compound, case, theory, remark, result
the reaction Rh(CH2CHCH2)(CO)2* + H* → Rh(CO)2* + CH3CHCH2* on Rh(100), -, optB88-vdW//rev-vdW-DF2, "the same calculation in rev-vdW-DF2 missed its lab check; the saddle is only one stage's, and another may be higher; DFT didn't follow the whole path", activation energy relative to the separately adsorbed reactants 0.75 eV
aqueous-phase reaction of Si(CH3)2(CH2Cl)(OSiH3) with H3PO4 to form Si(CH3)2(CH2Cl)(OP(O)(OH)2) and SiH3(OH), "1 M undissociated species in pure water, implicit solvent only", r2SCAN-D4/SMD//B3LYP-D4, checked against only a few measurements, Gibbs free energy of reaction at 25 °C 5.0 kJ mol⁻¹